Crystal  Space group  Case  Functional  Near-Fermi-level density of states (DOS, window half-width ≈ 0.4 eV) [states/eV per atom]
MgSc3Pt2  Pmc2_1  neutral Pt vacancy (V_{Pt}) (next to 4 Mg and 5 Sc), 24 atoms per supercell  DFT-PBEsol  0.915